Within r2SCAN on HSE06 geometries, a Cl_O-La_Al pair in sapphire (alumina) (charge 0, spin 1/2, about C1 symmetry, nucleus: Al with 6 O at 1.85 to 2.11 Å, 2.95 Å from the atom with the most spin) (remark: this charge is never the stable one; the isotropic part lacks core polarization) is found to have an isotropic ²⁷Al hyperfine coupling a of 500 MHz and an axial ²⁷Al hyperfine coupling b (A∥ = a + 2b) of 14.4 MHz. The Pt_Al defect in wurtzite aluminum nitride (P63mc, no. 186) (charge -2, spin 1/2, about C1 symmetry, nucleus: Al with 4 N at 1.88 to 1.89 Å, 5.08 Å from the atom with the most spin) was studied in r2SCAN on HSE06 geometries (remark: the isotropic part lacks core polarization), where its isotropic ²⁷Al hyperfine coupling a equals 9.40 MHz and its axial ²⁷Al hyperfine coupling b (A∥ = a + 2b) equals 0.89 MHz. An Al_C-C_i pair in diamond (carbon) (charge 0, spin 1/2, about C1 symmetry, nucleus: Al with 5 C at 1.79 to 2.24 Å, part of the defect, 4.11 Å from the atom with the most spin) was studied in PBEsol on HSE06 geometries (remark: the isotropic part lacks core polarization), where its isotropic ²⁷Al hyperfine coupling a equals 1.38 MHz and its axial ²⁷Al hyperfine coupling b (A∥ = a + 2b) equals 1.32 MHz. Within DD-PBE0 on HSE06 geometries, an Al_Zr-V_O pair in monoclinic zirconia (P21/c, no. 14) (charge 0, spin 1/2, on the O site with 3 Zr at a mean 2.09 Å, about C1 symmetry, nucleus: Al with 5 O at 1.84 to 2.02 Å, part of the defect, 4.39 Å from the atom with the most spin) (remark: the isotropic part lacks core polarization) is found to have an isotropic ²⁷Al hyperfine coupling a of 23.1 MHz and an axial ²⁷Al hyperfine coupling b (A∥ = a + 2b) of 1.82 MHz. An Al_Ga-Mn_Ga pair in alpha-gallium nitride (charge 0, spin 2, about Cs symmetry, nucleus: Al with 4 N at 1.87 to 1.90 Å, part of the defect, 3.2 Å from the atom with the most spin) was studied in HSE06 (remark: the isotropic part lacks core polarization), where its isotropic ²⁷Al hyperfine coupling a equals 2.83 MHz and its axial ²⁷Al hyperfine coupling b (A∥ = a + 2b) equals 0.58 MHz. Al on Zr's site next to N on O's site in HfZrO4 (Pc) (polar orthorhombic phase, Hf and Zr in alternate (001) planes, charge -1, spin 1/2, on the O site with 1 Hf and 2 Zr at a mean 2.11 Å, about C1 symmetry, nucleus: Al with 5 O at 1.92 to 2.06 Å and 1 N at 1.97 Å, part of the defect, 1.97 Å from the atom with the most spin) was studied in PBEsol on HSE06 geometries (remark: the isotropic part lacks core polarization), where its isotropic ²⁷Al hyperfine coupling a equals -34.9 MHz and its axial ²⁷Al hyperfine coupling b (A∥ = a + 2b) equals 0.91 MHz. Within DD-PBE0 on HSE06 geometries, an Al_Si-Be_Si pair in 4H-silicon carbide (4H polytype, charge 0, spin 1/2, on the hexagonal site of Si and the quasi-cubic site of Si, about Cs symmetry, nucleus: Al with 4 C at 1.95 to 2.08 Å, part of the defect, 4.46 Å from the atom with the most spin) (remark: the ground state is unsure; may be spin-contaminated; the isotropic part lacks core polarization) is found to have an isotropic ²⁷Al hyperfine coupling a of 10.0 MHz and an axial ²⁷Al hyperfine coupling b (A∥ = a + 2b) of -2.94 MHz.